- PdNi3 [Cmmm], -1% uniaxial strain along [001]: PBE longest Ni–neighbour distance in the first coordination sphere 2.594 Å, mean ε_trans 0.315 %
- Ga3Al2InN3P3 [P31m], +3% biaxial strain in the (11-20) plane, other dimensions held: LDA strain energy per atom 21.65 meV/atom, average in-plane stress (σxx + σyy)/2 (tensile > 0) 7.078 GPa
- InGa4AlP6 [P3m1, #156]: PET-MAD-S 1.6 (machine-learned potential) atomic volume 21.2 A^3/atom
- AuCu3-type LaPb3: rev-vdW-DF2 minimum optical phonon frequency ω_min at the Γ point (imaginary modes negative) 55.78 cm-1
- TiAlO3 [R3c, #161]: LDA density of states N(E) averaged over approximately EF ± 0.2 eV 0.496 states/eV per atom, spin polarisation of the electronic states near the Fermi level 88.30 %, maximum site-projected spin moment 0.665 μB
- CoNi3B2 [Fmm2, #42], +2% uniaxial strain along [001], other dimensions held: PBEsol avg. NN distance rNN 2.111 Å, shortest Co–neighbor distance in the first coordination shell 2.103 Å, longest Co–neighbour distance in the first coordination sphere 2.687 Å
- ReAsF [P-6m2], at 0.5 GPa: LDA density of states N(E) averaged over approximately EF ± 0.2 eV 0.685 states/eV per atom
- ordered Cs0.5K0.5 [Pm-3m, #221], -2% biaxial strain in the (001) plane: PET-OMat-S (machine-learned potential) minimum optical phonon frequency ω_min at the Γ point (imaginary modes negative) 46.67 cm-1
- MgP2SnS6, freestanding sheet, +0.8% biaxial strain in its plane: GLLB-SC me* 0.67 m_e
- L12 MgAg3: PBE (remark: without LO-TO splitting) highest phonon wavenumber at q = 0 (without LO–TO splitting) 207 cm-1
- ordered Ba0.5Ca0.5Mg2Sb2 [P2/m, #10]: PET-OMat-S (machine-learned potential) Hill-averaged shear modulus GH 23.09 GPa, aggregate Young's modulus Y (VRH) 57.30 GPa, isotropic Poisson ratio (VRH) 0.241, longitudinal sound speed in the polycrystalline material 4.079 km/s, aggregate shear-wave velocity VS 2.382 km/s, Debye characteristic temperature from elastic data 250.2 K
- 8H-ZnS: HSE06 theoretical smallest valence-to-conduction band gap at the same k-point 3.496 eV; vs lab value: band gap = 3.83 eV (8H)
- Al5NP3As [Imm2, #44]: AM05 theoretical band gap 1.15 eV
- Fe3Co7 [Amm2, #38]: SevenNet-0 (machine-learned potential) Hill-averaged shear modulus GH 54.03 GPa, aggregate Young's modulus Y (VRH) 142.3 GPa
- ordered In1.5Al0.5O3 [R3, #146]: BLYP me* 0.23 m_e
- SnVS4, sheet: r2SCAN net magnetic moment μ 0.17 μB per atom
- Ga4PAs2Sb [Amm2]: PBE (remark: doubtful) Hill-averaged shear modulus GH 37.50 GPa, aggregate Young's modulus Y (VRH) 92.57 GPa, isotropic Poisson ratio (VRH) 0.234, HV (empirical estimate) 5.663 GPa, longitudinal sound speed in the polycrystalline material 4.686 km/s, aggregate shear-wave velocity VS 2.761 km/s
- BaSnZr2O6 [Amm2, #38]: PBE formation energy per atom -2.87 eV atom⁻¹
- CoPdGeSi [P4mm, #99]: LDA atomic volume 12.9 A^3/atom
- Co2Pt2VGe [P-6m2, #187]: PBE (remark: doubtful) net magnetic moment μ 0.32 μB per atom
- PdS [P63/mmc, #194]: MACE-MPA-0 (machine-learned potential) E − E(P42/m) 201.6 meV/atom
- Hg5S2Se3 [I-4m2]: PBE calculated density 7.414 g/cm^3, avg. NN distance rNN 2.651 Å, lattice parameter along the a axis 4.359 Å, lattice constant c 30.74 Å, average Hg-site bond length (4 nearest neighbors) 2.668 Å
- HfTiCN [P3m1, #156]: PBE formation energy per atom -1.15 eV atom⁻¹
- HfZrO4 [P-4m2]: B3LYP theoretical band gap 6.20 eV